A (010) slab of PdCdO3 (space group Cc) (film 21.3 angstroms in thickness) was studied in PBEsol, where its work function equals 6.2 eV.
A (001) thin film of NiSi (~8 Å thick) was studied in PBEsol, where its work function equals 4.6 eV.
Within PBEsol, a (010) slab of Al3As2Sb (space group Imm2) (film 6.2 angstroms in thickness) is found to have a work function of 4.9 eV.
Within r2SCAN+rVV10, a (110) slab of Cu (space group Fm-3m) (film 8.8 angstroms in thickness) is found to have a work function of 4.4 eV. Experiment gives it a work function of 4.5 eV (single crystal, (110) face, angle-resolved photoemission).